alpha-quartz GeO2 (P3121), F on O's site next to Y on Ge's site, charge +1, spin 1/2, about C1 symmetry, nucleus: Ge with 4 O at 1.73 to 1.74 Å, 4.41 Å from the atom with the most spin
functional: HSE
⁷³Ge NQCC (eQV_zz/h): 7.19 MHz
η: 0.88
Voronoi atomic spin population ρ: 0.000 electrons